First-principles data

crystal  space group  method  remark  enthalpy of formation [eV atom⁻¹]
SrAl2Te2Se2  Pnc2  r²SCAN+D4  doubtful: it includes the strain energy of another functional's geometry  -1.21
MoAgZn2  P4/mmm  PET-OMat-S (machine-learned potential)  -  0.04
CsRb2Au3As2  R-3m  PBEsol  -  -0.47
AuInAg2  P4/mmm  r2SCAN  -  -0.03
Sb2O2S  Pnnm  PBEsol  -  -0.94
Cd3MgSSe3  Pm  r2SCAN  -  -0.96
HfAg2Zn  Fm-3m  MS0  -  -0.10
Ba2HgGe  Fm-3m  LDA  -  -0.59